First-principles data

Within ωB97M-V/C-PCM//B3LYP-D4, acid-mediated hydrolysis of the boron–fluorine bond of the [B(OH)₂F–F]⁻ ion by H₃O⁺ in aqueous medium (with 3 extra water molecules treated explicitly, 1 mol L⁻¹ etchant, via a dissociative pathway) (remark: this method missed its lab check) is found to have a Gibbs free energy of the reactant complex relative to the separated reactants at 25 °C of -19.4 kJ/mol, a Gibbs energy of the first transition state relative to the separated reactants (B-F breaks and H transfer, 25 °C) of 29.3 kJ/mol, a Gibbs free energy of the intermediate (bond cleaved, nothing in its place) relative to the separated reactants at 25 °C of 5.2 kJ/mol, a Gibbs energy at 25 °C of the second transition state, where the boron–oxygen bond forms, referenced to infinitely separated reactants of 24.9 kJ/mol and a ΔG of the product complex vs. separated reactants (25 °C) of 5.8 kJ/mol.
The etch step (*O)3SiCl + HF(g) + HF(g) → (*O)3SiF + HCl(g) + HF(g) (HF replacing Cl, with a second HF as the proton's relay) on α-cristobalite SiO2(101) with 4.9 Cl per nm² (1.63 nm² cell) was studied in HSE06-D3(BJ)//r2SCAN+rVV10 with a ωB97M-V cluster correction (remark: not checked against measurements), where its E_coads (both molecules before reaction, negative when bound) equals -0.48 eV, its reaction energy from separated reactants to separated products equals -0.48 eV, its energy change on forming the adsorbed products from the separated reactants equals -0.96 eV and its energy cost of releasing both volatile products from the surface into the gas phase equals 0.48 eV.
Ge-H scission by HF₂⁻ (aq., GeH(SiH₃)₂-H cluster for SiGe) (explicit solvation by 3 extra waters, 1 molar etchant, direct channel, not via an adduct) was studied in B3LYP-D4/C-PCM (remark: this method missed its lab check; ωB97M-V's barriers for Ge and SiGe are far above those from measured etch rates), where its rise in G at 25 °C evaluated between the same two points as the ωB97M-V barrier equals 138.9 kJ/mol.
A Hf atom (bonded to 5 O at 2.01 to 2.26 Å; 2.0 Å from the defect's centre; 2.1 Å into the amorphous HfO2 from the interface) at an O vacancy (charge +1; spin moment 1 μB; 3.1 Å into the amorphous HfO2 from the interface) in a stack of amorphous HfO₂ film on amorphous Al₂O₃ was studied in PBEsol ΔSCF on HSE06 geometries (remark: atoms' shifts narrowly missed their lab check; one small model of the interface; the mean of any spin-split line; the frozen core made Hf's shifts 21% too large in test molecules), where its Hf 4f chemical shift from the average binding energy in the bulk-like region of the amorphous HfO₂ in the absence of the defect equals 0.27 eV.
Within scalar-relativistic ωB97M-V, the Ar–Re pair (neutral atoms, isolated) (lowest-energy spin-unrestricted solution found) (remark: unlike r2SCAN's) is found to have a twice the total spin projection (2S_z) at 0.9 Å of 1.
A recoiling N atom in AlN (space group P63mc) (wurtzite structure, bonded to 4 Al, 192-atom cell at 0 K, kicked along [-0.37 1 -0.63 0.32], 20° from pointing at a bonded neighbour, on a line that passes 0.7 Å from the Al atom 1.8 Å ahead) was studied in r2SCAN molecular dynamics, where its max. KE of any other atom (E_PKA = 39.1 eV) equals 15.6 eV and its max. KE of any other atom (E_PKA = 42.8 eV) equals 16.9 eV.
Within HSE06 + Boltzmann transport with a constant mean free path, tetragonal CoBe₁₂ (space group I4/mmm) (structure optimized with r2SCAN) (remark: the same calculation in r2SCAN missed its lab check) is found to have a 295 K Hall concentration (unsigned, from the mean Hall coefficient) of 3.38 ×10²² cm⁻³ and a 295 K Hall mobility per nm of MFP of 0.896 cm² V⁻¹ s⁻¹.
Within a collision-limit estimate on PBE0-D3(BJ), the gas-phase reaction InF3(PMe3) → InF3 + PMe3 (remark: not checked against measurements) is found to have an upper-bound log10 k(p→∞) at 200 °C, with k in s⁻¹ of -0.8, an upper-bound log10 k(p→∞) at 300 °C, with k in s⁻¹ of 2.4 and an upper-bound log10 k(p→∞) at 400 °C, with k in s⁻¹ of 4.6.
the aqueous reaction HCl + GeF3(OSiH3) → SiH3(OH) + GeF3Cl (undissociated molecules at 1 mol/L in pure water, no explicit solvent) was studied in PBE0-D3(BJ)/SMD//B3LYP-D4 (remark: checked against only a few measurements), where its G(products) − G(reactants) at 25 °C equals -21.0 kJ/mol.
Within ωB97X-D3(BJ), gaseous InH3(NMe3)⁺ (doublet, in loosely held pieces, cation of: trihydrido(trimethylamine)indium) is found to have a zero-point energy of 3.756 eV.
Within HSE06 on r2SCAN geometries, an In atom (bonded to 5 O; 2.54 Å from the defect) at interstitial H (charge +1; as a hydroxyl; nearest metals Zn at 2.5 Å, In at 2.5 Å, In at 2.6 Å, Ga at 2.7 Å and In at 3.1 Å) in amorphous In-Ga-Zn oxide (In:Ga:Zn = 2:1:1) (remark: such values missed their lab check, which had only other elements; a learned potential made the glass) is found to have a ¹¹⁵In NMR quadrupolar coupling parameter C_Q of -216 MHz.
Within DFT-PBEsol, SrPt3Al2 (space group P6/mmm) (remark: not checked against measurements; the lattice has imaginary phonons at 295 K in one or more functionals) is found to have a product of bulk resistivity and electron mean free path for current along a, with constant mean free path of 34.9 ×10⁻¹⁶ Ω m², a ρλ along the c axis at constant λ of 7.37 ×10⁻¹⁶ Ω m² and a directionally averaged resistivity–mean free path product, constant-λ approximation of 15.5 ×10⁻¹⁶ Ω m².
the aqueous-phase reaction of Y(OH)₂(OY(OH)₂(H₂O))(H₂O) with H₂O₂ to give Y(OH)₂(OOH)(H₂O) and Y(OH)₃(H₂O) (1 M in pure H2O, no dissociation, no explicit solvent waters) was studied in PBE0-D3(BJ)/SMD//B3LYP-D4 (remark: checked against only a few measurements), where its G(products) − G(reactants) at 25 °C equals 34.4 kJ/mol.
the reaction Ti(CH3CH(CH3)O)2* → Ti(CH3CH(CH3)O)(CH3C(CH3)O)* + H* on Al-terminated Al3Ti(110) was studied in RPBE//rev-vdW-DF2 (remark: the barrier may be too low, as DFT didn't follow the whole path), where its forward activation barrier from the adsorbed reactant equals 1.07 eV.
the reaction Ru(cymene)(tmm)* → Ru(CH2C(CH)CH2)(cymene)* + H* on Ru(0001) precovered with 10.1 H per nm² (1.59 nm² cell, cymene: p-cymene, tmm: trimethylenemethane) was studied in rev-vdW-DF2 (remark: the search may have missed a lower arrangement of the layer), where its stretched C-H bond length in the TS geometry (bond breaking) equals 1.58 angstrom, its imaginary frequency of the transition state (magnitude, rigid slab) equals 788 1/cm, its net Bader charge on the adsorbate in the activated complex equals -0.03 e and its ZPE difference between transition state and initial state equals -0.14 eV.
Within binary-encounter-Bethe (BEB) theory on Hartree-Fock orbitals with an ωB97M-V threshold, gaseous SiO(OH) (name: hydroxooxosilicon) (remark: not checked against measurements) is found to have a σ_max (total electron-impact ionization) of 5.79 Å² and a peak position of the electron-impact ionization cross section of 86 eV.